Computed values

| Formula | Functional | Remark | Result |
|---|---|---|---|
| 54SiO2·24.8B2O3·21.2P2O5 glass | r²SCAN with HSE06's shift | a learned potential made the glass | theoretical optical band gap (Tauc) 7.83 eV; n(633 nm) 1.490 |
| Si0.64Al0.31Ca0.05O1.49N0.203 glass | r²SCAN with HSE06's shift | a learned potential made the glass | theoretical optical band gap (Tauc) 6.13 eV; n(633 nm) 1.611 |
| Al0.81Hf0.19O1.389N0.137 glass | r²SCAN with HSE06's shift | a learned potential made the glass | theoretical optical band gap (Tauc) 5.09 eV; n(633 nm) 1.816 |
| Ge6Si10Te49Se35 glass | r²SCAN with HSE06's shift | a learned potential made the glass; this method failed a lab check: Tauc gap, between like materials | theoretical optical band gap (Tauc) 0.832 eV |
| Ga12Ge22Sb12Se54 glass | r²SCAN with HSE06's shift | a learned potential made the glass; this method failed a lab check: Tauc gap, between like materials | theoretical optical band gap (Tauc) 1.10 eV |
| Ge30Te15Se55 glass | r²SCAN with HSE06's shift | a learned potential made the glass; this method failed a lab check: Tauc gap, between like materials | theoretical optical band gap (Tauc) 1.19 eV |
| amorphous La47Sc30Al23 oxynitride with 50% N | r²SCAN with HSE06's shift | a learned potential made the glass | theoretical optical band gap (Tauc) 3.16 eV; n(633 nm) 2.362 |
| amorphous Al77Zr23 oxide | r²SCAN with HSE06's shift | a learned potential made the glass | theoretical optical band gap (Tauc) 5.56 eV; n(633 nm) 1.834 |
| amorphous Si42Ge27Se26Te5 | r²SCAN with HSE06's shift | a learned potential made the glass; this method failed a lab check: Tauc gap, between like materials | theoretical optical band gap (Tauc) 1.03 eV |
| amorphous Hf68Zr17Al10Si5 oxynitride with 50% N | r²SCAN with HSE06's shift | a learned potential made the glass | theoretical optical band gap (Tauc) 3.23 eV; n(633 nm) 2.436 |
| Zr0.61Hf0.23Al0.16O1.062N0.572 glass | r²SCAN with HSE06's shift | a learned potential made the glass | theoretical optical band gap (Tauc) 3.54 eV; n(633 nm) 2.379 |
| amorphous Si73K27 oxide | r²SCAN with HSE06's shift | a learned potential made the glass | theoretical optical band gap (Tauc) 6.39 eV; n(633 nm) 1.479 |
| amorphous Ge19Se43Te38 | r²SCAN with HSE06's shift | a learned potential made the glass; this method failed a lab check: Tauc gap, between like materials | theoretical optical band gap (Tauc) 1.05 eV |
| Hf0.31Y0.29La0.26Si0.14O1.276N0.299 glass | r²SCAN with HSE06's shift | a learned potential made the glass | theoretical optical band gap (Tauc) 4.00 eV; n(633 nm) 2.094 |
| amorphous Hf65Si18Nb17 oxide | r²SCAN with HSE06's shift | a learned potential made the glass | theoretical optical band gap (Tauc) 4.35 eV; n(633 nm) 2.018 |
| 45HfO2·22BaO·20TiO2·13ZrO2 glass | r²SCAN with HSE06's shift | a learned potential made the glass | theoretical optical band gap (Tauc) 4.59 eV; n(633 nm) 2.054 |
| amorphous Ta59Hf18Zr18Si5 oxide | r²SCAN with HSE06's shift | a learned potential made the glass | theoretical optical band gap (Tauc) 4.75 eV; n(633 nm) 2.075 |
| Si0.72B0.2Al0.08O0.817N0.696 glass | r²SCAN with HSE06's shift | a learned potential made the glass | theoretical optical band gap (Tauc) 4.93 eV; n(633 nm) 1.729 |
| amorphous Al34Hf29La19Mg18 oxide | r²SCAN with HSE06's shift | a learned potential made the glass | theoretical optical band gap (Tauc) 5.71 eV; n(633 nm) 1.900 |
| amorphous Al88Sc6Zr6 oxynitride with 29% N | r²SCAN with HSE06's shift | a learned potential made the glass | theoretical optical band gap (Tauc) 4.60 eV; n(633 nm) 1.880 |
| 76.5HfO2·23.5Ta2O5 glass | r²SCAN with HSE06's shift | a learned potential made the glass | theoretical optical band gap (Tauc) 4.84 eV; n(633 nm) 2.119 |
| Al0.82Hf0.18O0.667N0.615 glass | r²SCAN with HSE06's shift | a learned potential made the glass | theoretical optical band gap (Tauc) 4.18 eV; n(633 nm) 1.998 |
| 75ZrO2·25Al2O3 glass | r²SCAN with HSE06's shift | a learned potential made the glass | theoretical optical band gap (Tauc) 5.30 eV; n(633 nm) 2.035 |
| 93.6ZrO2·3.2Al2O3·3.2Y2O3 glass | r²SCAN with HSE06's shift | a learned potential made the glass | theoretical optical band gap (Tauc) 5.00 eV; n(633 nm) 2.203 |